Task: estimate the r2SCAN meta-GGA result for Sc₃MgRu₂ in P4/mmm.
Answer: V/N 18.9 A^3/atom

Task: estimate the HSE06 hybrid DFT result for CsY2F7 in Cmmm.
Answer: calculated Eg (direct) 8.91 eV and ρ 4.12 g/cc